DFT results

zirconium titanium silicide ZrTiSi4 in C2/m, No. 12, under biaxial strain of +0.5% in the (010) plane / TPSS / DOS within ~0.4 eV of EF 0.307 states/eV per atom
vanadium tungsten molybdenum selenide V2WMoSe8 in P-6m2, No. 187 / rev-vdW-DF2 / DOS within ~0.4 eV of EF 0.313 states/eV per atom / spin polarization near the Fermi level -17.42 % / largest on-site spin moment 0.828 μB
TiMoS5 in Pmn21, at 3 GPa / DFT (PBEsol) / DOS within ~0.4 eV of EF 0.575 states/eV per atom
MnFeAu2 in Pmmm, on the lattice of MnFePt2 / DFT (PBEsol) / DOS within ~0.4 eV of EF 1.073 states/eV per atom / largest on-site spin moment 3.467 μB
hafnium zirconium nitride HfZrN2 in P4mm, No. 99 / PW91 / DOS within ~0.4 eV of EF 0.302 states/eV per atom
hafnium zirconium niobium oxide Hf2ZrNbO8 in Pmm2, No. 25 / DFT (PBE) (remark: doubtful) / DOS within ~0.4 eV of EF 0.308 states/eV per atom
orthorhombic LaMnO3, +1.6% biaxial strain parallel to (001), zero out-of-plane strain / DFT (PBEsol) / DOS within ~0.4 eV of EF 0.200 states/eV per atom / spin polarization near the Fermi level 24.44 % / largest on-site spin moment 3.247 μB / total energy per atom referenced to zero strain 4.685 meV/atom / mean biaxial stress (tension positive) 4.395 GPa [measured: unstrained LaMnO3 (Pnma): ordered moment 3.7 μB (for Mn)]
niobium carbide Nb2C in Pnma, No. 62, under biaxial strain of +1.5% in the (001) plane / DFT (LDA) / DOS within ~0.4 eV of EF 0.487 states/eV per atom
indium gold aluminum antimonide In3Au2AlSb6 in C222, No. 21, lattice fixed to that of In3Ga2AlSb6 / DFT (r2SCAN) / DOS within ~0.4 eV of EF 0.464 states/eV per atom
cobalt nickel silicide Co3Ni2Si10 in C2/m, No. 12, -3% [100] uniaxial strain / DFT (LDA) / DOS within ~0.4 eV of EF 0.213 states/eV per atom / total energy per atom referenced to zero strain 9.607 meV/atom / applied uniaxial stress (σ > 0 for tension) -8.522 GPa
AgInBi2O7 in I-4m2, at 2.5 GPa / DFT (PBEsol) / DOS within ~0.4 eV of EF 0.196 states/eV per atom
Mg10GeBi in C2, No. 5 / r2SCAN+D3(BJ) / DOS within ~0.4 eV of EF 0.417 states/eV per atom